PBEsol gives Zr₄HfC₂N₃ (space group No. 139) an enthalpy of formation of -1.6 eV per atom.
HSE06@PBE gives Cd2Zn2SSe3 (space group Pm) a calculated smallest direct gap of 1.818 eV.